{"formula": "reaction MoCp(CO)2(NO)* + O* → Mo(cyclo[CCHCHCHCH])(CO)2(NO)* + OH* on Mo(321)", "xc": "rev-vdW-DF2", "TS C···H distance (bond cleavage) [Å]": 1.50, "H-O bond length in the transition state (forming bond) [Å]": 1.14, "absolute value of the transition-state imaginary frequency, frozen slab [cm⁻¹]": 911, "net atomic Bader charges summed over the adsorbate in the transition state [e]": -4.38, "zero-point energy correction to the forward activation energy [eV]": -0.17}
{"formula": "dissociation of adsorbed Ru(CH2CHCHCH2) into adsorbed Ru(CH2CHCHCH) and H on Ru(10-15)", "xc": "rev-vdW-DF2", "TS C···H distance (bond cleavage) [Å]": 1.58, "absolute value of the transition-state imaginary frequency, frozen slab [cm⁻¹]": 836, "net atomic Bader charges summed over the adsorbate in the transition state [e]": -0.40, "zero-point energy correction to the forward activation energy [eV]": -0.14}